DFT results

SnS$_2$, atomically thin sheet, +1% biaxial strain in its plane / PBE+D3 / ionization potential: 6.88 eV